First-principles data

crystal & space group & case & method & remark & result \\
\hline
Ti3Pd2 & P4/mmm & (110) surface, 4.0 Å film & r2SCAN+rVV10 & - & work function 4.05 eV \\
InAl2PSb2 & Imm2, #44 & - & HSE06 & - & elastic Debye temperature 302.8 K \\
PtPd12Bi3 & P4/mmm & neutral Pd vacancy (site 1 of 5), 32-atom cell & r2SCAN & - & density of states within about 0.4 eV of the Fermi level 0.717 states/eV per atom \\
chalcopyrite MgSiAs2 & - & Lu-for-Mg substitution, on 1 of 16 sublattice sites & r2SCAN+D3(BJ) & doubtful: it includes the strain energy of another functional's geometry & substitution energy 0.65 eV \\